Calculated properties

[PBEsol] Hf2AuAg3 in P4mm (remark: without LO-TO splitting): highest phonon wavenumber at q = 0 (without LO–TO splitting) = 165 cm⁻¹
[PBEsol] Hf2MoN3 in Immm: atomic volume = 10.9 Å³ per atom
[r²SCAN] HfTaTi2N4 in I4/mmm: density of states within about 0.2 eV of the Fermi energy = 0.425 states/eV per atom
[HISS] BaSrSbI in R3m (remark: without LO-TO splitting): highest phonon wavenumber at q = 0 (without LO–TO splitting) = 127 cm⁻¹